Calculations on Al-substituting Mn at the [001] symmetric tilt Σ5 (310) grain boundary in CsCl-type RuAl (solute on the Al site 0.9 Å away from the interface plane, boundary area of 0.84 nm² per solute atom) with DFT-r2SCAN (remark: not checked against measurements) yield a segregation energy from substitutional solution in the RuAl bulk (negative when the solute is bound) of 0.26 eV.